{"compound": "triclinic C₈H₂₆Al₂N₄", "space_group": "P1̄", "system": "-1% (001) biaxial strain", "method": "HSE06+D3", "longest distance from C to its first shell of neighbours [Å]": 1.102}
{"compound": "C8H20AsLiO4", "space_group": "C2/c", "system": "at 3 GPa", "method": "r²SCAN+D3(BJ)", "longest distance from C to its first shell of neighbours [Å]": 1.099, "change in volume [%]": -16.41}
{"compound": "orthorhombic CS₂", "space_group": "Cmce", "system": "pressure: 2 GPa", "method": "HSE06+D3", "longest distance from C to its first shell of neighbours [Å]": 1.540, "change in volume [%]": -22.46}
{"compound": "monoclinic C₁₀H₁₀Br₂O₂", "space_group": "Cc", "system": "pressure: 2 GPa", "method": "HSE06+D3", "longest distance from C to its first shell of neighbours [Å]": 1.499, "change in volume [%]": -12.50}
{"compound": "C16H10HgN4O2", "space_group": "P-1", "method": "r²SCAN+D3(BJ)", "longest distance from C to its first shell of neighbours [Å]": 1.459}
{"compound": "C16H6Cl2N4", "space_group": "P21/c", "system": "at 3 GPa", "method": "r²SCAN+D3(BJ)", "longest distance from C to its first shell of neighbours [Å]": 1.486, "change in volume [%]": -13.31}
{"compound": "monoclinic C₂₂H₈NiO₆S₁₂", "space_group": "P2₁/c", "system": "pressure: 1.5 GPa", "method": "r²SCAN+D3(BJ)", "longest distance from C to its first shell of neighbours [Å]": 1.457, "change in volume [%]": -7.657}
{"compound": "thiourea (CH₄N₂S)", "space_group": "Pnma", "system": "pressure: 6 GPa", "method": "HSE06+D3", "longest distance from C to its first shell of neighbours [Å]": 1.322, "change in volume [%]": -23.35}